First-principles data

Cu$_{2}$Au$_{6}$Ga in P4$_{2}$/mnm, tetragonal by DFT (r2SCAN) -> electrons per atom (filled shells, Cu 3d) 9.8, band centre from the Fermi level (filled shells, Cu 3d) -2.47 eV, electrons per atom (filled shells, Au 5d) 9.7, band centre from the Fermi level (filled shells, Au 5d) -4.77 eV, electrons per atom (filled shells, Ga 4s) 1.4, band centre from the Fermi level (filled shells, Ga 4s) -7.32 eV